Crystal	Space group	System	Functional	Remark	Result
Ti2Mo5	R-3m	Pb substituting for Mo (site 2 of 3), 1 in 20	SevenNet-0 (machine-learned potential)	-	energy of substitution 1.88 eV
FeNi₃P₂ (001) surface	C2/c	10.3 Å slab	r²SCAN	doubtful	average nearest-neighbor distance 2.173 Å; extent of the slab's atomic coordinates along the surface normal 9.225 Å; minimum interatomic distance 2.134 Å